Computed values

Co1 Ni2 Rh1 Ru2 [Cm, no. 8] by r2SCAN+rVV10 (remark: doubtful: it includes the strain energy of another functional's geometry) -> energy of mixing from RhCo3Ni2 and RhRu3Ni2 in the Amm2 structure 32.95 meV/atom